DFT results

[r2SCAN meta-GGA] MnFe5Zr2F25 [Pmm2]: net magnetization = 0.00 μ_B/atom